At the r2SCAN level, MnNiRuSi (space group F-43m) shows a net spin moment of 1.24 μB/atom.
According to r²SCAN+U+rVV10, MoNa3Br7 (space group Cm) has an average volume per atom of 32.8 Å³ per atom.